DFT results

DFT-HSE06 run on wurtzite AlN (P63mc), vanadium (V, which isn't a vacancy) on Al's site, charge 0, spin 1, about C3v symmetry finished: net spin magnetization summed over all Al sites = 0.06 electrons, net spin magnetization summed over all N sites = 0.09 electrons, net spin magnetization summed over all V sites = 1.85 electrons
optB86b-vdW on r2SCAN geometries run on RuTi (Pm-3m, cubic), Os substituting for Ru, chemical potentials bounded by the elemental phases or spontaneous vacancy formation, competing compounds not considered (remark: not checked against measurements) finished: dissolution energy of Os from bulk Os (Ru-rich) = 0.07 eV, dissolution energy of Os from bulk Os (Ti-rich) = -1.46 eV
r2SCAN on r2SCAN+rVV10 geometries run on bare Co(0001) surface, surface Co atom (bonded to 9 Co, and to W of the adsorbate; 0.1 Å below the adsorbate-free surface's top heavy atom) beside reacted WOCl4 (split into Cl3OW (on Co) and Cl (on Co)), θ = 1.19 nm⁻² (remark: other products may be lower) finished: net Bader charge of the cobalt atom in the ground state = -0.26 e, Co Bader charge (core-hole state, incl. hole charge) = -0.31 e, spin magnetic moment localised on the cobalt site in the ground state (GS) = 1.46 μB, Co local magnetic moment (spin part, with core hole) = 0.34 μB
rev-vdW-DF2 run on ZnCl2* dissociation to ZnCl* + Cl* on Zn/Ru(0001) with 15.7 Zn atoms/nm², supercell area of 1.02 nm² (remark: this method missed its lab check on clean surfaces' barriers) finished: Ea from the adsorbed reactant = 0.03 eV, reverse activation energy relative to the separately adsorbed products = 0.17 eV, transition-state level on the energy profile, with the gas-phase reactant as zero = -0.89 eV
r2SCAN + transition-state theory with r2SCAN vibrations run on Si monovacancy on C11b MoSi2(101) with Si termination, unreconstructed surface, lowest-energy termination (remark: this method missed its lab check on pure metals' adatoms; this ideal face wouldn't be stable in equilibrium) finished: log10 D_defect (cm²/s) at 300 °C, ⊥ [010] = -13.9
r2SCAN with a full core hole run on amorphous multicomponent oxide with In, Ga and Zn cations in a mole ratio of 2:1:3, O atom (neighbours In at 2.05 Å (which has 5 O), Zn at 2.16 Å (5 O), In at 2.28 Å (6 O), In at 2.29 Å (6 O)), no defects, quench #6, broadening = 1 eV, energy calibrated to expt. ZnO peak (remark: such values missed their lab check; a learned potential made the glass) finished: photon energy at which the O K-edge absorption cross section first reaches 0.25 Mb = 531.13 eV, intensity-weighted mean energy of the O K-edge absorption (528–548 eV) = 538.06 eV, X-ray absorption peak energy Ep (O K edge, 1st of 2 peaks) = 532.9 eV, O K-edge photoabsorption peak location (no. 2 of 2) = 539.9 eV
DFT-r2SCAN run on a-GaZnO (Ga:Zn = 1:1), O atom (bonded to 3 Ga; 3.50 Å from the defect) at an O vacancy holding one H (charge -1; as H on metal; the missing O was bonded to 1 Ga and 2 Zn; nearest metals Zn at 1.5 Å, Zn at 2.1 Å, Ga at 2.7 Å, Ga at 2.9 Å and Ga at 3.4 Å) (remark: such values missed their lab check; a learned potential made the glass; metals trap two of the electrons) finished: C_Q (e²qQ/h) of ¹⁷O = 5.27 MHz, EFG asymmetry parameter η = 0.24
DD-PBE0 on HSE06 geometries run on HfSiO4 (I41/amd), Ti on Hf's site, charge -1, spin 1/2, about D2d symmetry, nucleus: O with 1 Si at 1.62 Å and 2 Hf at 2.12 to 2.25 Å, 4.05 Å from the atom with the most spin, mean of 8 alike (remark: the sign means little, as η is near 1) finished: ¹⁷O quadrupolar coupling constant CQ = -2.85 MHz
RPBE//rev-vdW-DF2 run on Al(N(CH3)2)3 adsorbed on Al-terminated RuAl(100) precovered with 6.2 CO per nm², 1.61 nm² cell (remark: the same calculation in rev-vdW-DF2 missed its lab check on clean surfaces; an adsorbed state may be short-lived) finished: E_ads (negative if bound) = 0.92 eV
ωB97M-V/SMD//B3LYP-D4 run on intermediate in the aqueous cleavage of the Si-C bond of Si(OH)2F-CH2SiH3 (a cluster model of SiC or SiCO) by OH⁻ with N(CH3)4⁺, 3 further explicit waters, etchant at 1 mol/L, its parts already together, associative path; at this point: adduct finished: Wiberg bond index of the Si–C bond to the leaving group = 0.73, central Si atomic charge (IAO) = 1.81 e, IAO-derived partial atomic charge on the C being displaced = -1.12 e
r2SCAN+rVV10 run on amorphous Hf2Si2O5N2, reaction Hf-O + HCl → Hf-Cl + H-O of one molecule with one Hf-O bond, at one 2.24 Å bond picked for a low transition state, with the attacked Hf bonded to 3 O and 2 N, and the leaving O to 1 Si and 2 Hf at angles of 110° and 112° to the bond (remark: a learned potential made the glass; other bonds change too; the molecule falls apart with no barrier; the attacked bond doesn't fully break; includes a lasting rearrangement of the glass) finished: change in zero-point energy on reaction (from the free molecule and the empty glass) = 0.17 eV
r2SCAN+rVV10 run on lone Cd adatom on a suspended 1T-PtSe2 sheet, one layer thick, with a single Pt vacancy, at the top of the penetration barrier finished: deformation energy, E_def, of the 2D sheet = 1.26 eV